{"compound": "gas-phase EI fragmentation Co(O)H2 + e⁻ → [CoH2]⁺ (rearrangement ion) + O + 2e⁻", "method": "B2GP-PLYP-D3(BJ)//ωB97X-D3(BJ)", "remark": "not checked against measurements; the double hybrid and the other functionals disagree; spin-contaminated; a species has a lower, rearranged form; the neutral has a lower form", "0 K thermochemical limit for the reaction [eV]": 8.99}
{"compound": "single Zr atom adsorbed on a suspended 2H-WS2 monolayer", "method": "r2SCAN+rVV10", "remark": "the same atoms are lower as another defect; such values missed their lab check", "(0/+1) donor level above the valence band [eV]": 1.25, "(0/+1) donor level below the conduction band [eV]": 0.72, "position of the +1/0 defect transition level relative to E_vac [eV]": -4.70, "(-1/0) acceptor level above the valence band [eV]": 2.29, "(-1/0) acceptor level below the conduction band [eV]": -0.32, "position of the 0/-1 defect transition level relative to E_vac [eV]": -3.66}
{"compound": "low-cristobalite SiO2(101) carrying 4.9 single silanol (≡Si–OH) sites per nm²", "system": "etch step (*O)3SiF + HCl(g) + H2O(g) → (*O)2SiClF + *OH + H2O(g) (HCl breaking the Si-O back bond, with H2O as the proton's relay), cell area 1.63 nm²", "method": "rev-vdW-DF2//r2SCAN+rVV10", "remark": "not checked against measurements", "simultaneous adsorption energy of both reactant molecules (below zero when bound) [eV]": -0.81, "E_rxn (non-interacting products minus non-interacting reactants) [eV]": 0.86, "E(separated products) − E(separated reactants) at the best site found [eV]": 0.11, "reaction energy before product desorption (relative to isolated reactants) [eV]": 0.32}
{"compound": "HF-induced splitting of Ga(OH)2(H2O)-PH2 (GaP model cluster) at its Ga–P bond under aqueous conditions", "system": "1 M etchant, 4 more waters treated explicitly, bond from the metal to the incoming group forms first", "method": "ωB97M-V/SMD//B3LYP-D4", "remark": "this method missed its lab check; the metal has fewer neighbors than in many solids, so may react far more easily than its film; the metal may hold too few waters; ωB97M-V's barriers on metals are below measured ones", "contribution of the gas-phase electronic energy to Δ‡G at T = 25 °C [kJ/mol]": 112.6, "implicit solvation term in ΔG‡ (25 °C) [kJ/mol]": -25.6, "contribution of the zero-point energy change to the free energy of activation at 25 °C [kJ/mol]": -15.4, "thermal enthalpy term in the activation free energy at 25 °C [kJ/mol]": -1.5, "−TΔS contribution to ΔG‡ at 25 °C [kJ/mol]": 3.2}
{"compound": "the gas-phase dissociative electron attachment e⁻ + Mg(vinyl)Cl → Mg(vinyl) + Cl⁻", "method": "PBE0-D3(BJ)//ωB97X-D3(BJ)", "remark": "not checked against measurements", "0 K thermochemical limit for the reaction [eV]": 1.22}
{"compound": "H3PO4 pathway for Si–N cleavage of the SiO_xN_y model cluster Si(OSiH3)2(NH2)-NHSiH3 in water", "system": "3 added explicit waters, c(etchant) = 1 mol/L, along the associative path", "method": "r2SCAN-D4/SMD//B3LYP-D4", "remark": "this method missed its lab check", "reactant-complex free energy at 25 °C, referenced to the free reactants [kJ/mol]": 0.7, "ΔG of TS1 for Si-O bond formation at 25 °C with respect to the separate reactants [kJ/mol]": 20.4, "ΔG(INT1, adduct) at 25 °C relative to separated reactants [kJ/mol]": -13.6, "free energy of the second transition state (2 hydrogen transfers) with respect to the isolated reactants at 25 °C [kJ/mol]": 1.5, "relative Gibbs energy of the adduct INT2 (25 °C, separated reactants as zero) [kJ/mol]": -21.6, "ΔG(separated reactants → Si-N cleavage TS3) at 25 °C [kJ/mol]": -5.6}
{"compound": "diamond cubic Si", "space_group": "Fd-3m, cubic", "system": "F interstitial paired with the O interstitial, charge 0, spin 1/2, about Cs symmetry, nucleus: Si with 4 Si at 2.33 to 2.36 Å, 5.45 Å from the atom with the most spin", "method": "r2SCAN on HSE06 geometries", "remark": "this charge is never the stable one; the isotropic part lacks core polarization", "isotropic hyperfine constant a(²⁹Si) [MHz]": -20.6, "b(²⁹Si) (A∥ = a + 2b) [MHz]": -0.84}
{"compound": "hydroxylated monoclinic ZrO2(-111), with 4.5 bridging OH per nm²", "system": "reaction O-H* + MoO2Cl2 → O-MoO2Cl* + HCl at a full inhibitor layer of (dimethylamino)trimethylsilane (bound by SiMe3(NMe2) + H* → SiC3H9* + C2H7N; 3.0 per nm²), 1.33 nm² cell, gas at 10 Pa", "method": "transition-state theory on rev-vdW-DF2//r2SCAN+rVV10", "remark": "not checked against measurements; from a constrained structure, not a true saddle; the top may be a constrained point on the way into the layer; with estimated vibrations", "log10(r_net / s⁻¹) per site at 250 °C, competing reactions neglected": -12.4, "log10(r_net / s⁻¹) per site at 400 °C, competing reactions neglected": -9.9, "log10(r_net / s⁻¹) per site at 550 °C, competing reactions neglected": -8.3}
{"compound": "amorphous InGaZnO4 with 6.9 OH per nm²", "system": "Cl atom (bonded to Ta; Cl-Ta 2.29 Å; one of 2 alike) of intact adsorbed TaCl5, coverage 0.86 per nm²", "method": "PBEsol ΔSCF on r2SCAN+rVV10 geometries", "remark": "not checked against measurements; one small patch, and a learned potential made the glass; the surface is metastable, as it has a lower form; at best metastable, as a reacted form is lower; a bond of the surface opens", "Cl 2p3/2 core-level shift relative to Cl bonded to Ta in gas-phase TaCl5 (heavy-atom neighbor at 2.32 Å) [eV]": -1.63}
{"compound": "N vacancy near the Si3N4/Al0.25Ga0.75N interface, polar faces of Al0.25Ga0.75N", "system": "3.7 Å into amorphous Si3N4 from interface 2 (N face, (000-1), of Al0.25Ga0.75N), site bonded to 3 Si", "method": "HSE06", "remark": "one site in one model; includes a wider rearrangement of the stack; the carrier is trapped on other atoms nearby; the defect moves or rebonds away from this site; not converged with the cell's size; this method missed its lab check; includes rebonding", "1D configuration coordinate offset ΔQ, charge states +3/0 [amu^½ Å]": 22.1}
{"compound": "AuAl2", "space_group": "Fm-3m", "system": "fluorite-type structure, in tension along [110], other stresses relaxed", "method": "r²SCAN", "frequency of the softest non-translational phonon mode in a small supercell under 15% tensile strain (negative values denote imaginary modes) [THz]": 1.36}
{"compound": "bare W(110) slab", "system": "reaction [C2H3O2]* + AlMe3 → Me* + [C2H3O2]AlMe2* (AlMe3 = trimethylaluminium) at a full inhibitor layer of acetic acid (bound by AcOH → C2H3O2* + ½ H2; 7.4 per nm²), less one molecule per cell,, supercell area 1.48 nm², p_gas = 10 Pa", "method": "transition-state theory on r2SCAN+rVV10", "remark": "not checked against measurements; from a constrained structure, not a true saddle; with estimated vibrations", "log10(A / s⁻¹) for the reaction from the adsorbed state at 250 °C": 13.1, "log10 of the surface reaction rate constant relative to the adsorbed state, k in s⁻¹, T = 250 °C": -12.4}
{"compound": "aqueous conversion of [SbCl2(OH)(H2O)] (seesaw, singlet) to [SbCl2(OH)] (trigonal pyramidal, singlet)", "system": "liquid water as the balancing species", "method": "LC-ωPBE-D3(BJ)/SMD//B3LYP-D4 with no outer waters", "remark": "not checked against measurements", "standard Gibbs energy change at 25 °C [kJ/mol]": -6.4}
{"compound": "C11b MoSi2(110)/O/C11b MoSi2(110) junction with 7.1 O atoms/nm²", "system": "layers listed bottom to top, close-packed directions aligned", "method": "r2SCAN + Landauer transport", "remark": "this method missed its lab check on sharp joins of pure metals; an idealized interface; sensitive to the cell, as the crystal has few channels; a lower structure may exist", "RA product [fΩ m²]": 16.6, "mean probability of electron backscattering at the interface [%]": 65.3, "Landauer–Büttiker conductance per unit area [×10¹⁵ S/m²]": 0.03925}
{"compound": "the gas-phase dissociation Cu(PMe3) → Cu + PMe3", "method": "B2GP-PLYP-D3(BJ)//ωB97X-D3(BJ)", "remark": "not checked against measurements", "bond dissociation energy (BDE) at 0 K [eV]": 0.90}
{"compound": "m-HfO2", "system": "B substitutional on Hf, C1 geometry, q = -1", "method": "r²SCAN", "mean separation of the defect's boron atom from 3 neighbouring oxygen atoms [Å]": 1.381, "net spin magnetic moment [Bohr magnetons]": 0}
{"compound": "H interstitial near the amorphous HfO2/amorphous InGaZnO4 interface", "system": "z = 0.3 Å into a-HfO2 (z = 0 at interface 1), nearest bonded atoms 1 O at q = +1, 1 In and 1 Zn at q = -1", "method": "HISS", "remark": "one site in one model; shallow levels aren't counted", "q for E_VBM ≤ EF ≤ E_CBM in a-InGaZnO4 [e]": 1}
{"compound": "4H-CSi", "space_group": "P6_3mc, hexagonal", "system": "Zn interstitial, 4H, q = +2, without phonon-carrier scattering, n_def = 1×10²⁰ cm⁻³", "method": "HSE06 (partly with r2SCAN force constants) + T-matrix and Boltzmann transport", "remark": "the same calculation in r2SCAN missed its lab check on dopants that give free carriers; the defect's scattering is probably a little low", "average phonon-defect scattering rate at 2 THz [ns⁻¹]": 0.58, "average phonon-defect scattering rate at 3 THz [ns⁻¹]": 4.4, "average phonon-defect scattering rate at 4 THz [ns⁻¹]": 30, "average phonon-defect scattering rate at 6 THz [ns⁻¹]": 310, "average phonon-defect scattering rate at 8 THz [ns⁻¹]": 100, "average phonon-defect scattering rate at 12 THz [ns⁻¹]": 140}
{"compound": "MoOBr4 adsorbed on Mo(110)", "method": "detailed balance with unit sticking on r2SCAN+rVV10//rev-vdW-DF2", "remark": "the same calculation in rev-vdW-DF2 missed its lab check on binding energies; some starts fell apart, so it may be short-lived", "lg(k_des/s⁻¹) at T = 200 °C": -58.6, "lg(k_des/s⁻¹) at T = 300 °C": -45.4, "lg(k_des/s⁻¹) at T = 400 °C": -36.1}
{"compound": "gaseous SnH2(NMe2)", "system": "name: (dimethylamido)dihydridotin", "method": "ωB97M-V//ωB97X-D3(BJ)", "remark": "spin-contaminated", "Sn 5p character of the vertically ionized orbital [%]": 57, "Sn 5s character of the vertically ionized orbital [%]": 17, "H 1s character of the vertically ionized orbital [%]": 14, "N 2p character of the vertically ionized orbital [%]": 8, "r_rms of the orbital vacated on vertical ionisation [Å]": 1.8}
{"compound": "clean Ru(0001) vs. amorphous SiO2 with 4.1 OH/nm²", "system": "initial uptake of dicarbonyl(cyclopentadienyl)(ethyl)ruthenium with no inhibitor, P_prec = 10 Pa", "method": "transition-state theory on optB88-vdW//r2SCAN+rVV10 (no better than guessing on published processes)", "remark": "r2SCAN+rVV10 missed its lab check on sticking probabilities; first steps on ideal surfaces, not a film's selectivity; one patch of a glass that a learned potential made; the slab has a lower form; this approach missed its lab check on selectivity; uptake on Ru(0001) may be too high; uptake on SiO2 is rough", "log10 of the relative uptake rate on Ru(0001) versus SiO2 at 150 °C": 3.1, "log10 of the relative uptake rate on Ru(0001) versus SiO2 at 250 °C": 3.5, "log10 of the relative uptake rate on Ru(0001) versus SiO2 at 350 °C": 3.8}
{"compound": "gas-phase reaction Sc(dmp)3 → Sc(dmp)2 + dmp", "system": "dmp: 3-dimethylaminopropyl", "method": "r2SCAN-D4//PBE0-D3(BJ)", "remark": "not checked against measurements; the functionals disagree widely", "bond dissociation enthalpy at 298 K [kJ/mol]": 286.9}
{"compound": "a-In–Ga–Zn–O with cation ratio In:Ga:Zn = 1:3:6", "system": "In atom (bonded to 5 O; 2.55 Å from the defect) at an O vacancy holding two H (charge +2; as one H on metal and a hydroxyl; the missing O was bonded to 1 In, 1 Ga and 1 Zn; nearest metals Ga at 2.1 Å, Zn at 2.5 Å, In at 2.7 Å, Zn at 3.3 Å and Ga at 3.5 Å)", "method": "r²SCAN", "remark": "not checked against measurements; a learned potential made the glass; without the cell's charged background, about 0.2 eV higher per unit of positive charge; with the core hole its sign may differ", "initial-state ΔBE(In 1s) vs. the In mean in the defect-free film [eV]": 0.10, "initial-state In 1s core-level shift (CLS) from the same atom's binding energy in the pristine structure [eV]": 0.32}
{"compound": "a-HfO2 and a-SiO2 between two TiN(001) electrodes (+1.7 O/nm²)", "system": "Ti atom (bonded to 1 C at 1.87 Å and 5 N at 2.11 to 2.35 Å; bonded to the added C; in the electrode's outer plane against the amorphous HfO2) at C on O's site (2.1 Å into the amorphous HfO2 from the electrode's outer plane) in a stack", "method": "r2SCAN ΔSCF", "remark": "atoms' shifts narrowly missed their lab check; one small model of the interface; includes a wider rearrangement of the stack", "change in the same atom's Ti 2p binding energy on introducing the defect [eV]": -0.28}